Simulation summary

Within HSE06-D3//r²SCAN+rVV10, dicobalt hexacarbonyl tert-butylacetylene adsorbed on amorphous Al2O3 with 7.2 F per nm² (adsorbed as the whole molecule, 0.45 per square nanometre) (remark: not checked against measurements; one small patch, and a learned potential made the glass; the surface is metastable, as it has a lower form) is found to have an E$_{slab}$+ads − E$_{slab}$ − E$_{ads}$,free of -1.30 eV.

Within DFT (r2SCAN), a self-supporting film (orientation (110), thickness 0.99 nm) of tetragonal copper dialuminide (I4/mcm) (9-layer slab, Al-terminated on both sides, outermost Al–Al interlayer spacing 1.35 Å before relaxation, ordered Cl adlayer on the top surface at 4.9 atoms/nm²) is found to have a DOS(E$_F$) normalised by the number of atoms in the conductor of 0.318 states/(eV atom).